DFT results

Within DFT (r2SCAN), the (114) surface of D022 TaPd3 (space group I4/mmm) is found to have a work function of 4.5 eV.
Within DFT (r2SCAN), CoNi2B (120) (space group Pnma) is found to have a work function of 4.7 eV.
Within DFT (r2SCAN), the (151) surface of Nd3Ni2In2Sn5 (space group Cmmm) (no spin) is found to have a work function of 3.9 eV.
FeIr2 (110) (space group Immm) was studied in DFT (r2SCAN), where its work function equals 5.3 eV.
Within DFT (r2SCAN), Ti4Co7Ge (01-11) (space group P-3m1) is found to have a work function of 3.9 eV.
Within DFT (r2SCAN), the (210) surface of Sc2WAl3 (space group P4332) is found to have a work function of 4.0 eV.
Within DFT (r2SCAN), Li2Pt2Ga3Si (112) (space group P-4m2) is found to have a work function of 3.9 eV.
The (11-2) surface of Pd4Sb (space group P-1) was studied in DFT (r2SCAN), where its work function equals 4.9 eV.
Within r²SCAN+rVV10, the (105) surface of PdAg2 (space group I4/mmm) is found to have a work function of 4.6 eV.
Y7Ga16Bi (11-22) (space group P6/mmm) was studied in DFT (r2SCAN), where its work function equals 4.1 eV.
ScRu2Ga (221) (space group P4/mmm) was studied in DFT (r2SCAN), where its work function equals 3.9 eV.
Within r²SCAN+D4, the (001) surface of Nb7S2 (space group I4/mmm) is found to have a work function of 4.2 eV.
Within DFT (PBEsol), NbNi8 (411) (space group I4/mmm) is found to have a work function of 4.8 eV.
Within DFT (r2SCAN), Sc4Os3In (010) (space group Cmmm) is found to have a work function of 3.9 eV.
The (110) surface of MoZn12 (space group Im-3) was studied in DFT (r2SCAN), where its work function equals 4.1 eV.
Within r²SCAN+rVV10, the (001) surface of HfTaSe4 (space group P21/m) is found to have a work function of 5.2 eV.
The (10-1) surface of Hf4Ti2C2N3 (space group C2/m) was studied in DFT (PBEsol), where its work function equals 3.4 eV.
LaIr2Al9 (10-10) (space group P6/mmm) was studied in DFT (r2SCAN), where its work function equals 3.8 eV.
Lu2ReRu3 (10-10) (space group P63/mmc) was studied in DFT (r2SCAN), where its work function equals 3.5 eV.
Within DFT (r2SCAN), NiGaSn (311) (space group Cmce) (treated as non-magnetic) is found to have a work function of 4.5 eV.
The (01-12) surface of TiTa4N5 (space group R-3m) was studied in DFT (r2SCAN), where its work function equals 4.8 eV.
The (102) surface of MgRh2IrSnGe (space group Pnma) was studied in DFT (r2SCAN), where its work function equals 4.1 eV.
Within r²SCAN+rVV10, the (0001) surface of CoSe2 (space group P-3m1) (no spin) is found to have a work function of 5.8 eV.
Zr6Ta5C10O2 (0001) (space group P-3m1) was studied in DFT (r2SCAN), where its work function equals 5.0 eV.